formula  symmetry  case  theory  remark  result
TiSe3  No. 11  -  HSE  -  calculated monolayer bandgap Eg 0.66 eV
YH2Cl  No. 166  -  HSE  -  calculated monolayer bandgap Eg 2.52 eV
SnS2  P63mc  -  HSE  -  calculated monolayer bandgap Eg 2.46 eV
TaTe2  No. 194  layer: kind 2 of 2  r2SCAN+rVV10  -  calculated monolayer bandgap Eg 0.28 eV; calculated minimum direct band gap of the monolayer 0.42 eV; calculated monolayer bandgap with SOC 0.13 eV
MgBi2  No. 129  -  r2SCAN+rVV10  -  calculated monolayer bandgap Eg 0.00 eV
SbP2O6F2  P-3  -  r2SCAN+rVV10  -  calculated monolayer bandgap Eg 0.58 eV; calculated smallest vertical gap between same-spin bands of the free-standing layer 3.51 eV; calculated monolayer bandgap with SOC 0.58 eV
Nd2BC  No. 12  -  r2SCAN+rVV10  4f levels left out  calculated monolayer bandgap Eg 0.00 eV
FeTaTe2  No. 8  -  HSE  -  calculated monolayer bandgap Eg 0.45 eV
Au2Se  No. 129  -  r2SCAN+rVV10  -  calculated monolayer bandgap Eg 0.90 eV; calculated monolayer bandgap with SOC 0.58 eV
TlNbOI4  No. 5  -  HSE  -  calculated monolayer bandgap Eg 1.20 eV
Tl2GeO3  No. 36  -  HSE  -  calculated monolayer bandgap Eg 3.61 eV
PaCl3  Cmcm  -  HSE  -  calculated monolayer bandgap Eg 1.61 eV
MnPS3  C2/m  -  HSE  -  calculated monolayer bandgap Eg 3.12 eV
C10H8CdCl2N2  No. 50  -  HSE  -  calculated monolayer bandgap Eg 3.19 eV
FeBr3  No. 148  -  HSE  -  calculated monolayer bandgap Eg 2.29 eV
BiO(NO3)  No. 39  -  HSE  -  calculated monolayer bandgap Eg 4.35 eV
Bi3TeBr7  P3m1  -  HSE  -  calculated monolayer bandgap Eg 2.91 eV
La3P2  R-3m  -  r2SCAN+rVV10  -  calculated monolayer bandgap Eg 0.00 eV
CsC4O3SF9  No. 4  -  r2SCAN+rVV10  -  calculated monolayer bandgap Eg 6.32 eV
TaNb3S8  No. 166  -  r2SCAN+rVV10  -  calculated monolayer bandgap Eg 0.00 eV
As3Se4  C2/m  -  r2SCAN+rVV10  -  calculated monolayer bandgap Eg 0.00 eV
C4H6CaN6O8P2  P21/c  -  HSE  -  calculated monolayer bandgap Eg 6.62 eV
HfZr2S6  No. 12  -  HSE  -  calculated monolayer bandgap Eg 2.02 eV
Ge2SiAs3  No. 12  -  HSE  -  calculated monolayer bandgap Eg 2.23 eV
GeAsP  P21  -  HSE  -  calculated monolayer bandgap Eg 2.49 eV
ScPSe2S2  No. 2  -  HSE  -  calculated monolayer bandgap Eg 2.43 eV
GeS2  P21/c  -  HSE  -  calculated monolayer bandgap Eg 3.73 eV
YHBrCl  No. 160  -  HSE  -  calculated monolayer bandgap Eg 5.32 eV
Mn2ZrF8·6H2O  No. 15  -  HSE  -  calculated monolayer bandgap Eg 5.29 eV
NpP2O6F2  No. 12  -  HSE  -  calculated monolayer bandgap Eg 3.71 eV
CdSb2F12  No. 2  -  HSE  -  calculated monolayer bandgap Eg 6.72 eV
Mg2NiI6  No. 162  -  HSE  -  calculated monolayer bandgap Eg 2.93 eV